F-terminated m-HfO2(-111) (18.3 F nm⁻²), I atom (bonded to Hf, and to Hf of the surface) of intact adsorbed HfI4, coverage 0.76 per nm²; HSE06 ΔSCF on r²SCAN+rVV10 geometries (remark: not checked against measurements; the surface is metastable, as it has a lower form; at best metastable, as a reacted form is lower; a bond of the surface opens); I 3d5/2 binding energy shift relative to I bonded to Hf in gas-phase HfI4: -0.82 eV